Simulation summary

Compound & Symmetry & System & Theory & Remark & Conduction band minimum below the vacuum level [eV] \\
\hline
(010)-oriented monoclinic NaOH surface & - & film thickness 8.4 Å & PBEsol & - & 1.5 \\
yttrium scandium nitride (Y2Sc3N5) & I4/mmm, tetragonal & (110) slab, film thickness 4.7 Å & PBEsol & - & 2.7 \\
cadmium mercury zinc sulfide (CdHgZn2S4) & P3m1, trigonal & (11-20) slab, film thickness 7.9 Å & r2SCAN & - & 4.0 \\
sodium bismuth telluride (NaBiTe2) & R-3m, rhombohedral & (11-20) slab, film thickness 9.0 Å & r2SCAN & - & 3.6 \\
In3Ga3S2Se4 & Cm, monoclinic & two-dimensional crystal, 1L & PBEsol+D3(BJ) & doubtful & 4.1 \\
Ge2Si & C2/m & (100) surface, 5.9 Å film, hydrogen-capped & LDA & - & 3.0 \\
alpha-Sn & Fd-3m & (110) surface, 9.2 Å film, hydrogen-capped & PBEsol & - & 3.9 \\
(100)-oriented Cu3BrI2 surface & Imm2, orthorhombic & film thickness 6.3 Å & PW91 & - & 2.9 \\